Computed values

Q: What does r2SCAN+rVV10//rev-vdW-DF2 give for the reaction SiF(CH3)3* → Si(CH3)3* + F* on W(110) (remark: not checked against measurements)?
A: The Δ$_{r}$E for separately adsorbed species is -0.67 eV.

Q: What does optB88-vdW//rev-vdW-DF2 give for the reaction Ru(cyclo[CCH2CH2CHCHCH2CH2CH])(CO)3* → Ru(CO)3* + cyclo[CCH2CH2CHCHCH2CH2CH]* on Ru(0001) (remark: this method puts whole depositions too far uphill; a ligand is bound by another atom than usual)?
A: The Δ$_{r}$E for separately adsorbed species is -0.30 eV.

Q: What does r2SCAN+rVV10//rev-vdW-DF2 give for the reaction Ir(MeCp)(chd)* → Ir(cyclo[CH2CHCHCHCHCH])(MeCp)* + H* on Ir(211) (chd: 1,3-cyclohexadiene) (remark: this method puts whole depositions too far uphill; a pose with a barely broken bond is lower)?
A: The Δ$_{r}$E for separately adsorbed species is -1.43 eV.

Task: estimate the RPBE//rev-vdW-DF2 result for the SiH$_{3}$SiH$_{2}$* fragmentation step giving SiH$_{3}$* + SiH$_{2}$* on a CoSi$_{2}$(110) slab with an Co/Si mixed termination (remark: not checked against measurements; a bond is so stretched that an adsorbate may be little more than its pieces).
Answer: Δ$_{r}$E for separately adsorbed species -0.06 eV

Q: What does HSE06-D3(BJ)//r2SCAN+rVV10 with a ωB97M-V cluster correction give for the etch step (*Ge)SiF3 + F(g) → *Ge• + SiF4(g) (F• breaking the last Si-Ge back bond, from the Si side; once the site has reacted with 2 F2; Ge in place of two of the site's Si neighbours) on Si(100)-(2×1):F with one F on each dimer atom (1.18 nm² cell) (remark: not checked against measurements; other bonds change too)?
A: The E$_{rxn}$, isolated reactants to isolated products is -4.34 eV, the final-state energy before desorption, relative to the separated reactants is -4.79 eV and the desorption energy of the volatile product is 0.45 eV.

Q: What does RPBE//r2SCAN+rVV10 give for the etch step (*Ge)2GeCl2 → the surface without it + GeCl2(g) (GeCl2 leaving; once the site has reacted with 1 HCl) on Ge(111) whose top-layer Ge atoms each carry one Cl (1.25 nm² cell) (remark: r2SCAN+rVV10 missed its lab check on desorption; includes the strain of a crowded layer)?
A: The reaction energy with the separated products as the final state is -0.92 eV and the desorption energy of the volatile product is -0.53 eV.

Task: estimate the rev-vdW-DF2 result for BHF(ads) → BH(ads) + F(ads) on the Mo(321) surface (remark: not checked against measurements).
Answer: Δ$_{r}$E for separately adsorbed species -0.82 eV

Task: estimate the RPBE//r2SCAN+rVV10 result for the etch step (*O)Si(OH)3 + H2O(g) + NH3(g) → *OH + NH3(g) + Si(OH)4(g) (H2O breaking the last Si-O back bond, with NH3 as the proton's relay; once the site has reacted with 1 H2O) on hydroxylated (0001) surface of α-quartz SiO$_{2}$ with 9.7 geminal Si-OH groups per nm² (1.44 nm² cell) (remark: not checked against measurements; other bonds change too).
Answer: E(separated products) − E(separated reactants) -0.14 eV, adsorbed product complex energy with respect to the isolated reactants -0.49 eV and ΔE$_{des}$ for removal of both gas-phase products 0.35 eV

Task: estimate the r2SCAN+rVV10//rev-vdW-DF2 result for the reaction Ta(CO)4* → Ta(CO)3* + CO* on N-terminated ε-TaN(10-11) (remark: this method puts whole depositions too far uphill).
Answer: Δ$_{r}$E for separately adsorbed species -0.73 eV

Q: What does ωB97M-V//r2SCAN+rVV10 give for the reaction O-H* + acetone → O-(acetone·H)* on amorphous Al$_{2}$O$_{3}$ film surface with an areal OH density of 7.2/nm² (1.11 nm² cell) (remark: not checked against measurements; includes a surface proton's move; one patch of a glass that a learned potential made; the slab has a lower form)?
A: The ΔE$_{rxn}$ (separated reactants → adsorbed products) is 0.06 eV.

Task: estimate the RPBE//rev-vdW-DF2 result for the CH$_{3}$N(CH)CH$_{2}$* fragmentation step giving CH$_{3}$NCH$_{2}$* + CH* on a RhAl(110) slab with an Al/Rh mixed termination (remark: not checked against measurements).
Answer: Δ$_{r}$E for separately adsorbed species 0.80 eV

Task: estimate the optB88-vdW//r2SCAN+rVV10 result for the reaction WF6 → WF5* + F* (opening one of the surface's Si-N bonds) on a-Si$_{3}$N$_{4}$ with an areal density of 4.3 per nm² for NH$_{2}$ and 4.3 per nm² for NH (1.16 nm² cell) (remark: not checked against measurements; its edge-sharing tetrahedra may be unusually reactive; one patch of a glass that a learned potential made; the slab has a lower form).
Answer: ΔE$_{rxn}$ (separated reactants → adsorbed products) -1.66 eV

Q: What does RPBE//r2SCAN+rVV10 give for the reaction H* + H* → H2(g) (recombinative desorption) at an adatom and the nearest rest atom (N-H and In-H) on H-terminated InN(0001)-(2×2) with N adatoms (1.30 nm² cell) (remark: not checked against measurements)?
A: The surface reaction energy excluding product desorption is 2.16 eV.

Q: What does rev-vdW-DF2//r2SCAN+rVV10 give for the reaction Hf(NMe2)4 → Hf(NMe2)3* + NMe2* (Hf(NMe2)4 = tetrakis(dimethylamido)hafnium) at a full inhibitor layer of trimethoxy(propyl)silane (bound by Si(nPr)(OMe)3 → SiC6H15O3* + ½ H2; 1.8 per nm²) on clean Pt(111) (1.67 nm² cell) (remark: not checked against measurements)?
A: The ΔE$_{rxn}$ (separated reactants → adsorbed products) is -0.23 eV.

Q: What does optB88-vdW//r2SCAN+rVV10 give for the reaction Ru(acac)2(CO)2 → Ru(acac)2(CO)* + CO* (with further changes of bonds; Ru(acac)2(CO)2 = bis(acetylacetonato)dicarbonylruthenium) on bare C54-phase TiSi$_{2}$(001) (1.57 nm² cell) (remark: not checked against measurements; other bonds change too; the slab has a lower form)?
A: The ΔE$_{rxn}$ (separated reactants → adsorbed products) is -3.11 eV.

Task: estimate the RPBE//rev-vdW-DF2 result for CH$_{3}$CHCHCH$_{2}$(ads) → CH$_{2}$CHCHCH$_{2}$(ads) + H(ads) on the Rh(211) surface (remark: not checked against measurements).
Answer: Δ$_{r}$E for separately adsorbed species -0.22 eV

Q: What does RPBE//rev-vdW-DF2 give for SiCl$_{2}$(ads) → SiCl(ads) + Cl(ads) on the Cu(111) surface (remark: not checked against measurements)?
A: The Δ$_{r}$E for separately adsorbed species is 0.11 eV.

Task: estimate the r2SCAN+rVV10//rev-vdW-DF2 result for the reaction CHC* → C2* + H* on Si-terminated Mo5Si3(110) (remark: not checked against measurements).
Answer: Δ$_{r}$E for separately adsorbed species 0.91 eV

Q: What does r2SCAN+rVV10 give for the reaction O-H* + MoO2Cl2 → O-MoOCl2(OH)* on W native oxide, modeled as a-WO$_{3}$ with 4.1 OH/nm² (1.46 nm² cell) (remark: not checked against measurements; one patch of a glass that a learned potential made)?
A: The ΔE$_{rxn}$ (separated reactants → adsorbed products) is -0.85 eV.

Q: What does rev-vdW-DF2 give for H$_{2}$O* → OH* + H* on N/Ti-terminated TiN(100) (remark: not checked against measurements)?
A: The Δ$_{r}$E for separately adsorbed species is -0.07 eV.

Task: estimate the ωB97M-V//r2SCAN+rVV10 result for the reaction O-H* + HfI4 → O-HfI3* + HI at a full inhibitor layer of (dimethylamino)trimethylsilane (bound by SiMe3(NMe2) + H* → SiC3H9* + C2H7N; 2.5 per nm²), less one molecule per cell, on amorphous HfO$_{2}$ film surface with an areal OH density of 6.7/nm² (1.19 nm² cell) (remark: not checked against measurements; one patch of a glass that a learned potential made).
Answer: ΔE$_{rxn}$ (separated reactants → adsorbed products) -2.21 eV and ΔE, separated reactants → separated products -1.80 eV

Q: What does r2SCAN+rVV10 give for the reaction La-O + H2O → La-OH + H-O of one molecule with one La-O bond in LaAlO$_{3}$ with an amorphous structure (at one 2.67 Å bond picked as typical, with the attacked La bonded to 7 O, and the leaving O to 1 Al and 3 La at angles of 100°, 102° and 103° to the bond) (remark: this method missed its lab check on reaction energies; a learned potential made the glass; other bonds change too; the search is unsure in glasses with a metal; the molecule falls apart with no barrier; includes a lasting rearrangement of the glass)?
A: The energy change on reaction, starting from the free gas and the gas-free glass (negative when favoured) is -0.35 eV.

Q: What does RPBE//rev-vdW-DF2 give for the reaction CH2N* → HCN* + H* on Si-terminated ZrSi2(021) (axes c < a < b) (remark: not checked against measurements)?
A: The Δ$_{r}$E for separately adsorbed species is 0.31 eV.